Calculated properties

[PBEsol ΔSCF on r2SCAN+rVV10 geometries] hydroxylated monoclinic HfO2(-111), with 2.3 terminal OH and 2.3 bridging OH per nm², Cl atom (bonded to P) of intact adsorbed PCl3, coverage 0.76 per nm² (remark: its lab check passed, but had no case like this; at best metastable, as a reacted form is lower): Cl 2p3/2 core-level binding energy (CLBE, from the surface's pre-adsorption vacuum level, aligned to one measured peak) = 205.18 eV